Ni2ZnGa2 (P4/mbm) by DFT (r2SCAN) → average Bader charge of Ni -0.43 e, average Bader charge of Zn 0.26 e, average Bader charge of Ga 0.30 e